HgCd₂MgTe₄ (Pm, monoclinic), neutral Te monovacancy (VTe) (next to 3 Cd and 1 Mg), supercell size: 32 atoms / HSE06 / computed widest DOS gap near the Fermi level E_F 1.448 eV / computed HOMO-LUMO gap 1.448 eV
V3PtN (C2/m), (100) surface, 4.4 Å film / r2SCAN+SOC / mean density of states in a window of roughly ±0.2 eV centred on E_F 0.872 states/eV per atom